DFT results

Crystal	System	Method	Remark	Log10 of the forward rate constant in s⁻¹ (200 °C)	Log10 of the forward rate constant in s⁻¹ (300 °C)	Log10 of the forward rate constant in s⁻¹ (400 °C)
the reaction Ir(CH2CHCH2)(CO)3* → Ir(CH2CHCH)(CO)3* + H* on Ir(211) precovered with 5.5 H per nm²	1.82 nm² cell	harmonic transition-state theory on rev-vdW-DF2	this method missed its lab check on clean surfaces' barriers; an adsorbed state may be short-lived; it may split as it lands; may be too fast, as any rise to the separated fragments isn't counted	6.4	7.5	8.4